Calculated properties

RPBE//rev-vdW-DF2 run on reaction Al(CH3)3* → Al(CH3)2* + CH3* on Al/Ni-terminated NiAl(110) precovered with 7.5 Cl per nm², 0.94 nm² cell finished: E_TS − E(gas-phase reactant) = 1.62 eV
r²SCAN+rVV10//rev-vdW-DF2 run on reaction Ru(CH3NC(CH3)NCH2)(Me-amd)* → Ru(Me-amd)* + CH3NC(CH3)NCH2* on Ru(10-11), Me-amd: N,N'-dimethylacetamidinate (remark: the same calculation in rev-vdW-DF2 missed its lab check; the barrier may be too low, as DFT didn't follow the whole path) finished: forward barrier E_a,fwd, referenced to the adsorbed reactant = 1.28 eV
LAK on r²SCAN geometries run on amorphous InGaZnO₄ (a-InGaZnO₄), 24 In atoms, defect-free, quenched sample 1 (remark: such values missed their lab check, which had only other elements; a learned potential made the glass) finished: overall mean magnitude of the ¹¹⁵In NMR quadrupolar coupling C_Q = 212 MHz, mean abs(C_Q) of ¹¹⁵In (16 sites, In–O CN = 5) = 234 MHz, mean abs(C_Q) of ¹¹⁵In (8 sites, In–O CN = 6) = 169 MHz
r²SCAN+rVV10//rev-vdW-DF2 run on bond scission of adsorbed AlF₃ that gives AlF₂* and F* on rhodium (211) (remark: this method puts whole depositions too far uphill; the slab's lower magnetic state isn't used) finished: ΔE_r (each adsorbed species calculated separately) = 0.59 eV
ωB97M-V//ωB97X-D3(BJ) run on the gas-phase dissociative electron attachment e⁻ + NbO2F → NbOF⁻ + O (remark: not checked against measurements; a ground state's spin is unsure) finished: thermochemical threshold E_th(0 K) = 5.28 eV
HSE06-D3(BJ)//r²SCAN+rVV10 run on amorphous SiO₂ with a surface OH concentration of 4.1 × 10¹⁴ cm⁻², etch step (*O)2Si(OH)2 + H2O(g) + H2O(g) → (*O)Si(OH)3 + *OH + H2O(g) (H2O breaking the Si-O back bond, with a second H2O as the proton's relay; once the site has reacted with 1 H2O), at the Si that starts bonded to O at 1.61, O at 1.63, O at 1.63 and O at 1.63 Å, whose 1.63 Å bond breaks, 1.45 nm² cell (remark: one patch of a glass that a learned potential made; one site of one small amorphous model; the surface is metastable, as it has a lower form) finished: calculated gap between the highest occupied and lowest unoccupied levels of the thin slab before reaction, including surface states = 7.39 eV, pre-reaction highest occupied energy level of the slab with respect to vacuum = -9.03 eV, position of the slab's lowest empty level prior to reaction, with the vacuum level set to zero = -1.64 eV, calculated E_g of the thin slab at the TS, surface states included = 7.16 eV, calculated thin-slab band gap including surface states after the reaction step and removal of any gaseous product = 7.57 eV, highest occupied energy level of the slab relative to vacuum after the reaction step and removal of any gaseous product = -9.35 eV
r²SCAN run on Ti at the Σ3 (111)[1-10] symmetric tilt grain boundary in fcc Cu, one solute atom per 0.66 nm² (remark: not checked against measurements) finished: solute segregation energy at the fracture surface, lowest-energy site of both surfaces, relative to a substitutional site in bulk Cu (negative means attraction to the surface) = -0.03 eV
transition-state theory with Eckart tunneling on PBE0-D3(BJ)//ωB97X-D3(BJ) run on gas-phase abstraction Cu(acac)2 + H → Cu(CH3C(O)CHC(CH2)O)(acac) + H2, acac: acetylacetonate (remark: not checked against measurements) finished: log10 k at 100 °C (high-pressure limit, k in cm³ molecule⁻¹ s⁻¹) = -12.4, log10 k at 200 °C (high-pressure limit, k in cm³ molecule⁻¹ s⁻¹) = -12.0, log10 k at 300 °C (high-pressure limit, k in cm³ molecule⁻¹ s⁻¹) = -11.7, log10 k at 400 °C (high-pressure limit, k in cm³ molecule⁻¹ s⁻¹) = -11.4
r²SCAN run on indium zinc oxide (amorphous, 2 In per 1 Zn), O atom (bonded to 3 In and 1 Zn; 2.62 Å from the defect) at interstitial H (charge -1; as H on metal; nearest metals Zn at 1.7 Å, In at 2.0 Å, Zn at 2.7 Å, In at 2.8 Å and In at 3.2 Å) (remark: such values missed their lab check; a learned potential made the glass; usually not the lowest form at this charge) finished: ¹⁷O QCC (C_Q) = 0.63 MHz, quadrupolar asymmetry parameter η_Q = 0.40
PBE0-D3(BJ)//ωB97X-D3(BJ) run on the gas-phase dissociative ionization e⁻ + Pt(PF3) → Pt⁺ + PF3 + 2 e⁻ (remark: not checked against measurements; includes a large, rough spin-orbit shift) finished: thermochemical threshold E_th(0 K) = 11.88 eV
transition-state theory on optB88-vdW//r²SCAN+rVV10 run on bare W(110), MoCl5 adsorbed on a full inhibitor layer of (dimethylamino)dimethyl(octyl)silane (bound by SiMe2(nOct)(NMe2) → SiC11H26N* + CH3*; 1.3 per nm²), less one molecule per cell,, 1.48 nm² cell (remark: not checked against measurements; the inhibitors move aside, over an unknown barrier; with estimated vibrations) finished: E_a(molecular desorption, 400 °C) in the Arrhenius rate law = 6.31 eV, lg(k_des/s⁻¹), molecular desorption, T = 250 °C = -42.2, lg(k_des/s⁻¹), molecular desorption, T = 400 °C = -28.6, lg(k_des/s⁻¹), molecular desorption, T = 550 °C = -20.0
r²SCAN run on CuAl₂ (I4/mcm), interstitial phosphorus diffusion, at the highest saddle for diffusion along [001], P next to 5 Al and 4 Cu finished: shortest P-Al interatomic distance = 2.30 Å, shortest P-Cu interatomic distance = 2.62 Å, separation of the phosphorus atom from the closest ideal P-neighboring aluminum lattice site = 1.66 Å, jump length λ of the phosphorus atom = 2.07 Å
rev-vdW-DF2//r²SCAN+rVV10 run on CO* on diamond(100)-2×1 with singly H-terminated dimer atoms, coverage 0.99 per nm², intact (remark: not checked against measurements) finished: binding energy to the surface (negative if bound) = -0.10 eV
HSE06-D3(BJ)//r²SCAN+rVV10 run on (111) surface of silicon with one F atop every top-layer Si atom, etch step (*Si)SiF3 + F(g) → *Si• + SiF4(g) (F• breaking the last Si-Si back bond; once the site has reacted with 2 F2), 1.15 nm² cell (remark: this method missed its lab check on barriers; an adsorbed atom starts beneath the surface; its electronic state is in doubt; no saddle was found; semilocal DFT tends to lower or remove radicals' barriers) finished: max_(i<j) (E_j − E_i) along the reaction path, including desorption = 0.34 eV
PBEsol on HSE06 geometries run on zinc-blende SiGe, carbon at an interstitial site, an ordered alloy, charge -1, spin 1/2, about Cs symmetry, nucleus: Si with 4 Ge at 2.40 to 2.49 Å, 5.86 Å from the atom with the most spin finished: Voronoi spin population of the atom = 0.045 electrons
one-shot HSE06 on r²SCAN+rVV10 orbitals and geometries run on free-standing (110) film of 5 cation layers cut from zinc blende (F-43m) GaN, indexed on a 4.5 × 4.5 × 4.5 Å cell, bare (remark: not checked against measurements; the k-mesh can miss a band edge) finished: average ionization potential of the two surfaces = 6.55 eV, electron affinity averaged over both surfaces = 3.84 eV, calculated energy band gap (counting any surface states) = 2.7 eV
scalar-relativistic LDA run on an isolated pair of neutral Ga and Pb atoms, lowest electronic state found, relative to the separate atoms (remark: not checked against measurements; lacks spin-orbit coupling, which matters here) finished: interaction energy at a separation of 1.1 Å = 131.0 eV, interaction energy at a separation of 1.2 Å = 82.10 eV, interaction energy at a separation of 1.3 Å = 51.80 eV, interaction energy at a separation of 1.4 Å = 32.67 eV, interaction energy at a separation of 1.5 Å = 20.40 eV, interaction energy at a separation of 1.6 Å = 12.43 eV
BEEF-vdW on rev-vdW-DF2 geometries run on clean molybdenum (110) surface, ordered monolayer of the sulfonic acid C8H18O3S (R-SO3H → RSO3* + ½ H2, R = octyl), 4.77 molecules per nm², 1 per cell (remark: this kind of calculation missed its lab check; such changes were mostly too negative) finished: work-function modification Δϕ due to the coating = -2.91 eV
rev-vdW-DF2 run on Mo(cyclo[CCHCHCHCH]) adsorbed on Mo/N-terminated β-Mo2N(001) finished: shortest bond between an Mo atom of the adsorbate and an Mo atom of the surface = 2.55 Å, nearest-neighbour C_ads–Mo_surf distance = 2.15 Å, longest Mo-C bond length in the adsorbate = 2.40 Å, longest intra-adsorbate C-C bond length = 1.46 Å
ωB97X-D3(BJ) run on gaseous Zr(vinyl)4, name: tetravinylzirconium finished: distance between the central Zr atom and a coordinating C atom = 2.193 Å, narrowest C–Zr–C angle = 107 degrees, maximum C-Zr-C angle = 111 degrees
r²SCAN run on In-Ga-Zn oxide (amorphous, 5:1:6 metal atomic ratio), In atom (bonded to 6 O; 2.51 Å from the defect) at interstitial H (charge +1; as a hydroxyl; nearest metals Zn at 2.4 Å, Zn at 2.5 Å, In at 2.5 Å, Zn at 2.5 Å and Ga at 2.6 Å) (remark: not checked against measurements; a learned potential made the glass; without the cell's charged background, about 0.2 eV higher per unit of positive charge; with the core hole its sign may differ) finished: initial-state In 1s binding energy relative to the average for indium in the defect-free film = 0.27 eV, defect-induced initial-state shift in the In 1s binding energy of the same atom = 0.20 eV
r²SCAN run on gallium zinc oxide (amorphous, 1 Ga per 5 Zn), O atom (bonded to 1 Ga and 3 Zn; 3.15 Å from the defect) at interstitial H (charge +1; as a hydroxyl; nearest metals Ga at 2.3 Å, Zn at 2.6 Å, Ga at 2.7 Å, Zn at 2.9 Å and Zn at 3.1 Å) (remark: not checked against measurements; a learned potential made the glass; without the cell's charged background, about 0.2 eV higher per unit of positive charge; with the core hole its sign may differ) finished: initial-state O 1s binding energy relative to the average for oxygen in the defect-free film = 0.56 eV, defect-induced initial-state shift in the O 1s binding energy of the same atom = -0.01 eV
r²SCAN+rVV10 run on pseudomorphic Ni on graphene finished: lattice misfit of the film to the substrate, relative to the film's own fcc (111) (positive = film under tensile strain) = 0.2 %
transition-state theory on r²SCAN+rVV10 run on amorphous Al₂O₃ with 7.2×10¹⁴ OH/cm², reaction MoCl5 → MoCl4* + Cl* at a full inhibitor layer of butylsilane (bound by SiH3(nBu) + H* → SiC4H11* + H2; 2.7 per nm²), less one molecule per cell,, 1.11 nm² cell, gas at 10 Pa (remark: not checked against measurements; from a constrained structure, not a true saddle; one patch of a glass that a learned potential made; the constraint may raise the top; the slab has a lower form; with estimated vibrations) finished: base-10 logarithm of the Arrhenius A factor for reaction from the adsorbed precursor state in s⁻¹ at 400 °C = 11.9, decadic logarithm of the rate coefficient in s⁻¹ for reaction out of the adsorbed state at 400 °C = 8.3